1. tetragonal zirconium monosulfide (ZrS) in I4$_1$md, tungsten substitutional on zirconium (W$_{\mathrm{Zr}}$), on 1 of 18 sublattice sites: r²SCAN substitution energy E$_{sub}$ 4.53 eV
2. trigonal Al$_5$BN$_3$As$_3$ in P3m1, silicon substitutional on arsenic (Si$_{\mathrm{As}}$) (site 3 of 3), on 1 of 12 sublattice sites: MACE-MPA-0 (machine-learned potential) substitution energy E$_{sub}$ 1.03 eV
3. rhombohedral IrAlF$_6$ in R$\bar{3}$, manganese substitutional on iridium (Mn$_{\mathrm{Ir}}$), on 1 of 4 sublattice sites: HSE06 (remark: doubtful: it includes the strain energy of another functional's geometry) substitution energy E$_{sub}$ -4.46 eV
4. rhombohedral Ca$_3$Mg$_7$Zn$_2$ in R$\bar{3}$m, gold substitutional on zinc (Au$_{\mathrm{Zn}}$), on 1 of 8 sublattice sites: GGA-PBEsol substitution energy E$_{sub}$ -1.16 eV
5. hexagonal Nb$_2$Cu$_3$Al in P6$_3$/mmc, zirconium substitutional on niobium (Zr$_{\mathrm{Nb}}$), on 1 of 12 sublattice sites: r²SCAN substitution energy E$_{sub}$ -0.41 eV
6. triclinic AgBSe$_2$ in P1, antimony substitutional on selenium (Sb$_{\mathrm{Se}}$) (site 2 of 4), on 1 of 16 sublattice sites: GGA-PBEsol substitution energy E$_{sub}$ 2.34 eV
7. rhombohedral Mn$_5$Al$_8$, lithium substitutional on aluminum (Li$_{\mathrm{Al}}$) (next to 7 Al and 5 Mn), on 1 of 16 sublattice sites: r²SCAN substitution energy E$_{sub}$ 0.49 eV
8. cubic ZrRu$_3$C in Pm$\bar{3}$m, tantalum substitutional on zirconium (Ta$_{\mathrm{Zr}}$), on 1 of 8 sublattice sites: SCAN (remark: doubtful: it includes the strain energy of another functional's geometry) substitution energy E$_{sub}$ 1.16 eV
9. trigonal ordered Hg$_{0.375}$Zn$_{0.625}$S$_{0.625}$Se$_{0.375}$ in P3m1, iodine substitutional on selenium (I$_{\mathrm{Se}}$) (next to 4 Hg), on 1 of 9 sublattice sites: r²SCAN+D3(BJ) substitution energy E$_{sub}$ 0.58 eV
10. orthorhombic LuH$_2$O$_2$Cl in Pnma, bromine substitutional on chlorine (Br$_{\mathrm{Cl}}$), on 1 of 8 sublattice sites: HSE06 substitution energy E$_{sub}$ 0.55 eV
11. monoclinic Mg$_2$Cd$_3$HgS$_6$ in Cm, bismuth substitutional on sulfur (Bi$_{\mathrm{S}}$) (next to 3 Cd and 1 Mg), on 1 of 18 sublattice sites: r²SCAN substitution energy E$_{sub}$ 3.56 eV
12. monoclinic BaSiSe$_3$ in C2/m, gallium substitutional on silicon (Ga$_{\mathrm{Si}}$), on 1 of 8 sublattice sites: r²SCAN substitution energy E$_{sub}$ 0.88 eV
13. rhombohedral Zr$_4$NbNi$_5$Sn$_5$ in R3m, cadmium substitutional on tin (Cd$_{\mathrm{Sn}}$) (site 5 of 5), on 1 of 15 sublattice sites: GGA-PBEsol substitution energy E$_{sub}$ 1.54 eV
14. monoclinic silver carbonate (Ag$_2$CO$_3$) in P2$_1$/m, beryllium substitutional on carbon (Be$_{\mathrm{C}}$), on 1 of 6 sublattice sites: r²SCAN+D3(BJ)-ATM substitution energy E$_{sub}$ -0.04 eV
15. cubic MgYAuCu in F$\bar{4}$3m, nickel substitutional on gold (Ni$_{\mathrm{Au}}$), on 1 of 8 sublattice sites: GGA-PBEsol substitution energy E$_{sub}$ 1.17 eV
16. tetragonal silver aluminum telluride (AgAlTe$_2$) in I$\bar{4}$2d, tungsten substitutional on silver (W$_{\mathrm{Ag}}$), on 1 of 8 sublattice sites: GGA-PBEsol (remark: doubtful: a missing or small moment may come from starting with too little spin, or none) substitution energy E$_{sub}$ 4.89 eV